DFT results

Within optB88-vdW//rev-vdW-DF2, (CH₃)₃CNH₂* → CH₃C(CH₂)(CH₃)NH₂* + H* on acac-precovered Ir(111) (3.1 acac/nm²) (1.61 nm² cell, acac: acetylacetonate) (remark: the same calculation in rev-vdW-DF2 missed its lab check on clean surfaces' barriers; the layer rearranges into a higher form than its reference, and a lower one may exist; the layer has a lower arrangement that the search missed; the search may have missed a lower arrangement of the layer) is found to have an activation barrier from the adsorbed reactant of 0.78 eV.
Within optB88-vdW//rev-vdW-DF2, the loss of one O atom from adsorbed MoO₂Br₂ to the Mo(110) surface, leaving MoOBr₂* and O*, at a CO precoverage of 10.7 per nm² (1.12 nm² cell) (remark: the same calculation in rev-vdW-DF2 missed its lab check on clean surfaces' barriers; it may split as it lands; the saddle has no imaginary mode on a rigid slab; further bonds break past the saddle) is found to have an activation barrier from the adsorbed reactant of 0.56 eV.